## anatase titanium dioxide [I4₁/amd, tetragonal], Sc_Ti
HSE06 results
remark: this charge state isn't settled
distance from the Sc atom to its nearest neighbour, O (charge +3): 1.92 Å
displacement of the Sc atom from the lattice site (charge +3): 0.17 Å